Calculated properties

low-density amorphous InGaZnO4 (5.53 g/cm³), O atom (neighbours Ga at 1.84 Å (which has 4 O), In at 2.09 Å (5 O), In at 2.10 Å (4 O)), quenched, defect-free, sample ID 3 | r²SCAN (remark: not checked against measurements; a learned potential made the glass) | ΔEB(O 1s, initial state) with respect to the pristine-film O average 0.42 eV